We ran r2SCAN meta-GGA on BaSrCaTeO₆ [Cm] and found that its bulk modulus B0 is 119 GPa. When CsRb₂YI₆ [R3] is calculated with GW (G0W0@HSE06), the computed direct gap Eg,dir is 6.166 eV. We ran HSE06 hybrid DFT on KYO₂ [P6₃/mmc] and found that its computed band gap is 5.7 eV. We ran GGA-PBEsol on HfSiC₂ [P3m1] (ε_[0001] = +0.5%, uniaxial) and found that its E(ε) − E(0) is 0.131 meV per atom and its σ_uniaxial (tensile > 0) is 0.758 GPa.